Computed values

According to r²SCAN, Sc10NS13 in Pm (spin-restricted) has a volume of 18.7 Å³/atom.